At the harmonic transition-state theory on optB88-vdW//rev-vdW-DF2 level, SiBr<sub>3</sub>CH<sub>3</sub>(a) → SiBr<sub>3</sub>(a) + CH<sub>3</sub>(a) on the Si-terminated (111) surface of TiSi<sub>2</sub> with the C54 structure (remark: the same calculation in rev-vdW-DF2 missed its lab check on barriers) shows a 200 °C forward rate constant, log10(k/s⁻¹) of -6.9, a 300 °C forward rate constant, log10(k/s⁻¹) of -3.4, a 400 °C forward rate constant, log10(k/s⁻¹) of -0.9, a log10(k<sub>rev</sub>/s⁻¹) at 300 °C, per site at unit coverages of -5.7 and a log10 of the reactive sticking coefficient at 300 °C of -15.5.

At the ωB97X-D3(BJ) level, the oxidative addition W(CO)<sub>5</sub>(g) + CH<sub>3</sub>CH<sub>2</sub>I(g) → W(C<sub>2</sub>H<sub>5</sub>)I(CO)<sub>5</sub>(g) shows a Hirshfeld atomic charge on tungsten in reactant 1 of 0.13 e, a reacting C-I bond distance in reactant 2 of 2.13 Å, a Mayer bond order of the second reactant's reacting carbon–iodine bond of 1.03 and a Hirshfeld partial charge on C at the reaction site of the second reactant of -0.08 e.

At the HSE06 level, an O vacancy with added N near the interface of amorphous Al2O3 on amorphous InGaZn4O7 (0.7 Å into the amorphous Al2O3 from interface 1) (remark: one site in one model; the glass itself may hold the carrier; this method missed its lab check) shows a defect level (+1/0) above E<sub>V</sub> of a-InGaZn<sub>4</sub>O<sub>7</sub> of 0.44 eV and a defect level (0/-1) above E<sub>V</sub> of a-InGaZn<sub>4</sub>O<sub>7</sub> of 2.23 eV.

At the CCSD(T)//ωB97X-D3(BJ) level, gaseous MnS2 (name: manganese disulfide) (remark: not checked against measurements) shows an ionisation energy (vertical) of 9.22 eV, an adiabatic ionization energy (AIE) including structural rearrangement of the cation of 8.45 eV, an EA_v of 3.16 eV, an EA_adiab of 3.17 eV and a VDE of the anion of 3.19 eV.

According to HSE06, B on Si's site next to B on Si's site in 4H-SiC (P63mc) (4H polytype, charge -1, spin 1/2, on the hexagonal site of Si and the hexagonal site of Si, about C1 symmetry, nucleus: Si with 4 C at 1.87 to 1.90 Å, 1.87 Å from the atom with the most spin, mean of 2 alike) (remark: the isotropic part lacks core polarization) has a ²⁹Si isotropic hyperfine coupling constant of 27.9 MHz and an anisotropic ²⁹Si hyperfine constant b (A∥ = a + 2b) of 0.95 MHz.

According to transition-state theory on optB88-vdW//r2SCAN+rVV10, (dimethylamino)dimethyl(octyl)silane adsorbed on amorphous SiO<sub>2</sub> surface with an OH density of 4.1 nm⁻² (2.90 nm² cell, gas at 10 Pa) (remark: not checked against measurements; crowded by its periodic images; one patch of a glass that a learned potential made; the slab has a lower form) has a log₁₀ of the equilibrium fractional surface coverage of the undissociated molecule at 250 °C, reactions excluded of -0.6.

According to rev-vdW-DF2, R-type 2L-MoS<sub>2</sub> in a sliding-induced stacking transition from AbA BcB to AbA CaC (under a vertical pressure of 2 GPa, sites lettered from the bottom, anions in capitals) (remark: the same calculation in r2SCAN+rVV10 missed its lab check; sensitive to the choice of valence shells) has a shear domain wall width (Frenkel-Kontorova model) of 2.90 nm.

At the ωB97X-D3(BJ) level, the transition state of the gas-phase abstraction WH2Cp2 + Cl → WHCp2 + HCl (doublet path) shows an imaginary-mode wavenumber (magnitude) of 739 cm-1, a length of the extra tungsten-chlorine bond connecting the two reaction partners of 3.24 Å, a MBO of the extra W–Cl bond between the two reactants of 0.33, an overall charge on the first reactant's atoms by Hirshfeld (stockholder) partitioning of 0.35 e and a fragment spin population of reactant 1 of 0.79.